Simulation summary

CsBe₄(BO₃)₃ in Pnma, No. 62 by r2SCAN → electron density of states mass 0.59 m_e, effective density of conduction states at 300 K 1.1e+19 per cm³, distance to the next conduction band 0.34 eV, hole mass 10 m_e, hole density of states mass 12 m_e, effective density of valence states at 300 K 1.1e+21 per cm³
ScGaTe₃ in Pnma, No. 62 by r²SCAN+rVV10 → electron density of states mass 1.1 m_e, effective density of conduction states at 300 K 3e+19 per cm³, distance to the next conduction band 0.00 eV, hole mass 0.43 m_e, hole density of states mass 0.88 m_e, effective density of valence states at 300 K 2.1e+19 per cm³
TlY(BO₃)₂ in R-3, No. 148 by r2SCAN → electron density of states mass 0.90 m_e, effective density of conduction states at 300 K 2.1e+19 per cm³, distance to the next conduction band 3.76 eV, hole mass 1.6 m_e, hole density of states mass 4.1 m_e, effective density of valence states at 300 K 2.1e+20 per cm³
K2IBr in Pmmn by r²SCAN+rVV10 → electron density of states mass 0.36 m_e, effective density of conduction states at 300 K 5.5e+18 per cm³, distance to the next conduction band 0.90 eV, hole mass 2.0 m_e, hole density of states mass 2.8 m_e, effective density of valence states at 300 K 1.2e+20 per cm³
Tl2MnCrBr6 in I4/m by r²SCAN+U+rVV10 → electron density of states mass 2.5 m_e, effective density of conduction states at 300 K 1e+20 per cm³, distance to the next conduction band of its spin 1.37 eV, hole mass 2.2 m_e, hole density of states mass 3.0 m_e, effective density of valence states at 300 K 1.3e+20 per cm³
Y(HF)(BF₄)₂F in P2₁/m, No. 11 by r2SCAN → electron density of states mass 3.9 m_e, effective density of conduction states at 300 K 1.9e+20 per cm³, distance to the next conduction band 0.03 eV, hole mass 5.7 m_e, hole density of states mass 8.4 m_e, effective density of valence states at 300 K 6.1e+20 per cm³
K2LiBe2F7 in P-421m by r2SCAN → electron density of states mass 0.64 m_e, effective density of conduction states at 300 K 1.3e+19 per cm³, distance to the next conduction band 1.85 eV, hole mass 13 m_e, hole density of states mass 12 m_e, effective density of valence states at 300 K 1e+21 per cm³
Ba2Lu2O5 in Ima2 by r2SCAN → electron density of states mass 0.54 m_e, effective density of conduction states at 300 K 1e+19 per cm³, distance to the next conduction band 1.38 eV, hole mass 1.1 m_e, hole density of states mass 2.4 m_e, effective density of valence states at 300 K 9.2e+19 per cm³